HSE gives Si at the Ga position (SiGa) in PtAuGa2 (P-3m1, no. 164) (Si doping level: 5.56%) a density of states within about 0.4 eV of the Fermi energy of 0.309 states/eV per atom.

GGA-PBEsol predicts that Au at the Pd position (AuPd) (8-fold site) in BaPd3Ga4 (P4/mmm, no. 123) (Au doping level: 8.33%) has a density of states within about 0.4 eV of the Fermi energy of 0.460 states/eV per atom.

r2SCAN+D3(BJ)-ATM gives MgIn2VO6 (R3, no. 146) (remark: doubtful: the cell's symmetry or starting geometry may have kept it from a lower structure) a density of states within about 0.4 eV of the Fermi energy of 0.264 states/eV per atom and a spin polarization around the Fermi energy of 99.99 %.

MS0 gives a neutral Al monovacancy (VAl) (site 1 of 2) in Y5InAl4 (P4/mmm, no. 123) (supercell of 40 atoms) a density of states within about 0.4 eV of the Fermi energy of 0.436 states/eV per atom.

r²SCAN gives TaTi2O6 (P42/mnm) a density of states within about 0.4 eV of the Fermi energy of 0.281 states/eV per atom, a spin polarization around the Fermi energy of 72.99 % and a maximum spin magnetic moment on a single atom of 0.372 μB.

r2SCAN+SOC predicts that a neutral Au monovacancy (VAu) (14-fold site) in Sc4Au3In (R-3m, no. 166) (supercell of 32 atoms) has a density of states within about 0.4 eV of the Fermi energy of 0.712 states/eV per atom.

GGA-PBEsol predicts that W substituting for Ir (site 1 of 2) in TaIr (Pmma) (16.7% W) has a density of states within about 0.4 eV of the Fermi energy of 0.727 states/eV per atom.

HSE gives Hf at the Mo position (Hf_Mo) (site 2 of 2) in V5Mo3 (P4/mmm, no. 123) (1 in every 12 substituted) a density of states within about 0.4 eV of the Fermi energy of 0.928 states/eV per atom.

HISS predicts that Al at the Zn position (AlZn) (next to 5 Pd, 1 Ti and 8 Zn) in TiPd2Zn3 (P4mm, no. 99) (1 in every 12 substituted) (remark: doubtful: it relaxed to a cell whose proportions differ from the given one's by over 8%) has a density of states within about 0.4 eV of the Fermi energy of 0.268 states/eV per atom, a spin polarization around the Fermi energy of 2.90 %, a total magnetic moment per cell of 5.985 μB and a maximum spin magnetic moment on a single atom of 1.300 μB.

GGA-PBEsol gives Mo substituting for Pd (site 1 of 2) in PtPd4Se8 (R-3m) (6.25% Mo) a density of states within about 0.4 eV of the Fermi energy of 0.462 states/eV per atom.

DFT-LDA gives a neutral Si monovacancy (VSi) (site 4 of 4) in Si2CGe (Pmc2_1, no. 26) (supercell of 32 atoms) a density of states within about 0.4 eV of the Fermi energy of 0.202 states/eV per atom.

GGA-PBEsol predicts that Mg6Y6PdPtAg2Al2 (P-6) has a density of states within about 0.4 eV of the Fermi energy of 0.714 states/eV per atom and an enthalpy of mixing ΔH_mix from the P-6 end members Mg3Y3PtAgAl and Mg3Y3PdAgAl of -0.511 meV/atom.

HSE06+D3(BJ) gives Sb at the Mo position (SbMo) (site 2 of 2) in WTiMo2S8 (Pmm2, no. 25) (1 in every 4 substituted) a density of states within about 0.4 eV of the Fermi energy of 0.172 states/eV per atom.

r²SCAN predicts that La5Ga2 (C2/c) has a density of states within about 0.4 eV of the Fermi energy of 1.081 states/eV per atom.

HSE predicts that W at the Sc position (WSc) in Heusler ScPd2Sn (Fm-3m, no. 225) (1 in every 8 substituted) has a density of states within about 0.4 eV of the Fermi energy of 0.308 states/eV per atom.

HSE06+D3(BJ) predicts that I at the Te position (ITe) (site 2 of 5) in Pt4S3Te5 (P3m1, no. 156) (1 in every 20 substituted) (remark: doubtful: it relaxed to a cell whose proportions differ from the given one's by over 8%) has a density of states within about 0.4 eV of the Fermi energy of 0.244 states/eV per atom.

rev-vdW-DF2 predicts that Rh3GeBi2 (Cmc21) has a density of states within about 0.4 eV of the Fermi energy of 0.535 states/eV per atom.

r2SCAN+SOC gives Pd2BiO4 (P-1, no. 2) a density of states within about 0.4 eV of the Fermi energy of 0.214 states/eV per atom.

GGA-PBEsol gives Sc3IrGa3 (C2/m) a density of states within about 0.4 eV of the Fermi energy of 0.707 states/eV per atom.

vdW-DF-cx predicts that Ga at the Si position (GaSi) in WCoGe2Si2 (P4/mmm, no. 123) (Ga doping level: 12.5%) has a density of states within about 0.4 eV of the Fermi energy of 0.331 states/eV per atom.

GGA-PBEsol predicts that P substituting for C (site 2 of 2) in Mo2C (P-31m) (1 in 9) has a density of states within about 0.4 eV of the Fermi energy of 0.666 states/eV per atom.

BEEF-vdW predicts that Bi at the Sn position (BiSn) in Au3In3Sn (R-3, no. 148) (1 in every 4 substituted) has a density of states within about 0.4 eV of the Fermi energy of 0.395 states/eV per atom.

r2SCAN+D3(BJ)-ATM predicts that Ag3CuIn3 (P6_3/mmc, no. 194) (remark: doubtful) has a density of states within about 0.4 eV of the Fermi energy of 0.308 states/eV per atom.

r²SCAN predicts that Zr at the Sc position (ZrSc) (site 1 of 2) in Sc3Te4 (Cmmm, no. 65) (1 in every 12 substituted) has a density of states within about 0.4 eV of the Fermi energy of 0.417 states/eV per atom.